Computed values

* MgO₂Zn (010) (No. 65), slab thickness = 11.7 Å: DFT (PBEsol) electron work function 5.05 eV
* Cd₄SSe₃ (No. 215), As_S center, 1 out of 4: DFT (LDA) computed largest spacing between adjacent energy levels near the Fermi level 0.291 eV, computed HOMO-LUMO gap 0.000 eV
* iron palladium (101̄0) (No. 194), slab thickness = 9.3 Å: MEAM (force field) surface energy per unit area 1.83 J m⁻²
* Cd₅S₃SeTe (112̄0) (No. 160), slab thickness = 6.4 Å: DFT (PBEsol) CBM depth below vacuum 4.09 eV
* CaHfSi₂ (010) (No. 38), slab thickness = 4.0 Å: rVV10 N(E_F) 0.879 states/eV per atom
* Hf3ZrO8 (I-42m), neutral Hf vacancy (site 2 of 2), 48-atom cell, from the pure elements: DFT (r2SCAN) E_form 17.07 eV
* YPS (No. 11), Ba_Y center, 1 out of 8: DFT (LDA) total spin moment m_s of the cell 1 Bohr magnetons, largest atomic spin magnetic moment 0.370 Bohr magnetons
* KO₂Sb (001) (No. 15), slab thickness = 4.6 Å: DFT (PBEsol) surface energy per unit area 0.31 J m⁻²
* CdZn4S3Se2 (Cm): DFT (PBEsol) computed largest spacing between adjacent energy levels near the Fermi level 1.321 eV, computed HOMO-LUMO gap 1.321 eV
* titanium monoarsenide (112̄0) (No. 194), slab thickness = 9.1 Å: PW91 near-Fermi-level density of states (DOS, window half-width ≈ 0.2 eV) 0.799 states/eV per atom
* TiNbSi4 (Amm2), (010) surface, 5.3 Å film: DFT (PBEsol) electron work function 4.60 eV
* zirconium titanate (001) (No. 13), slab thickness = 5.1 Å: rigid-ion Morse (force field) surface energy per unit area 1.44 J m⁻²